DFT results

(10-11)-oriented rocksaline MgN2W surface by r2SCAN+rVV10 → specific surface energy 3.39 J m⁻²
ScTi2GeN2 (space group P63mc), (20-21) surface by r2SCAN → specific surface energy 1.56 J m⁻²
(101)-oriented monoclinic AsB3P2 surface (space group Cc) by r2SCAN+rVV10 → specific surface energy 2.12 J m⁻²
(110)-oriented cubic titanium nitride Ti3N4 surface (space group Pm-3m) by r2SCAN+rVV10 → specific surface energy 1.48 J m⁻²
(110)-oriented tetragonal ordered In0.5Al0.5P surface (space group I-42d) by r2SCAN+rVV10 → specific surface energy 1.00 J m⁻²
(11-28)-oriented hexagonal ordered MgSe0.75S0.25 surface (space group P-6m2) by r2SCAN+rVV10 → specific surface energy 0.76 J m⁻²
(121)-oriented orthorhombic strontium gallium oxide Sr3GaO surface (space group Imma) by r2SCAN → specific surface energy 0.62 J m⁻²
(110)-oriented chalcopyrite AgGaSe2 surface by r2SCAN → specific surface energy 0.34 J m⁻²
(102)-oriented monoclinic silver selenide Ag2Se surface (space group P2_1/c) by r2SCAN → specific surface energy 0.33 J m⁻²
(111)-oriented monoclinic strontium oxide SrO2 surface (space group C2/c) by r2SCAN → specific surface energy 0.65 J m⁻²
(301)-oriented tetragonal Ba4Sb2Te surface (space group I-42d) by r2SCAN+rVV10 → specific surface energy 0.67 J m⁻²
(20-1)-oriented monoclinic magnesium platinum vanadium oxide Mg5PtV12O36 surface (space group C2/m) by r2SCAN → specific surface energy 0.72 J m⁻²
(01-13)-oriented trigonal HgO4Si2 surface (space group P3m1) by r2SCAN (remark: perhaps lowered by a distortion) → specific surface energy 0.68 J m⁻²
Ho3Pt2 (space group R-3), (2-1-16) surface by r2SCAN → specific surface energy 1.17 J m⁻²
(100)-oriented tetragonal GeO4Pb2 surface (space group P4_2/mbc) by r2SCAN → specific surface energy 0.34 J m⁻²
Sb2SiO5 (space group Cmc21), (100) surface by r2SCAN → specific surface energy 0.36 J m⁻²